{"compound": "α-cristobalite SiO2(101) at a surface fluorine density of 4.9 nm⁻²", "system": "ligand transfer F* + Al(CH3)2(OCH3) → OCH3* + AlF(CH3)2, which hands OCH3 to a top Si atom (originally bonded to 3 O and 1 F), 1.63 nm² cell", "method": "ωB97M-V//r²SCAN+rVV10 with a CCSD(T) cluster correction", "remark": "not checked against measurements", "initial-state adsorption energy E_ads (negative values indicate binding) [eV]": -1.22, "energy of reaction between the separated reactants and the separated products [eV]": -0.35}